Cd2Au5K3 [Cmmm, no. 65] | r2SCAN, from the optical spectrum | Drude plasma energy ħω_p 3.54 eV
NiLi2Si [R-3m, no. 166] | r2SCAN, from the optical spectrum | Drude plasma energy ħω_p 5.27 eV